Calculated properties

Compound	Space group	System	Method	Remark	Result
Co4HfZrSi4	P4/mmm	-	PET-OMat-S (machine-learned potential)	-	elastic constant C44 103.8 GPa
Si2CGe	Pmn21	(100) surface, 12.4 Å film	vdW-DF-C09	-	calculated smallest direct gap 0.378 eV
AuBe	P213	(001) surface, 7.0 Å film	GGA-PBEsol	-	density of states within about 0.2 eV of the Fermi level 0.310 states/eV per atom
AgCuSn	I4/mmm	-	DFT-LDA	doubtful: it includes the strain energy of another functional's geometry	energy of formation 0.1 eV/atom